## zinc gallium aluminum sulfide (Zn₃GaAlS₆) (No. 160)
MACE-MPA-0 (machine-learned potential) results
bulk modulus B: 69 GPa

## Rh4Bi4SeS3 (R3)
DFT-PBEsol results
remark: doubtful
direction-averaged optical dielectric constant: 30.57
zero-frequency electronic refractive index (directional average): 5.529

## Y-Ru-Ir compound YRuIr (No. 74), -1.5% (001) biaxial strain
OFR2 results
density of states within about 0.2 eV of the Fermi energy: 0.939 states/eV per atom

## Sr-Mg-Al compound SrMgAl₄ (No. 191), -1% strain applied along the [112̄0] axis
SCAN results
density of states within about 0.2 eV of the Fermi energy: 0.420 states/eV per atom

## Cs4H4TeSSe2 (Cm)
DFT-PBEsol results
direction-averaged optical dielectric constant: 3.257
zero-frequency electronic refractive index (directional average): 1.805

## beryllium zinc cadmium sulfide (Be₂ZnCdS₄) (No. 7)
DFT-HSE06 results
average volume per atom: 18.0 A^3/atom

## Ta-Nb-Ni-Ga compound Ta₃NbNi₄Ga₄ (No. 215)
DFT-HSE06 results
heat of formation: -0.40 eV/atom

## HP3-SiS₂, +1.6% (001) biaxial strain
MS-PBEl results
strain energy: 0.911 meV atom⁻¹
mean in-plane stress σ_∥ (positive = tensile): 0.444 GPa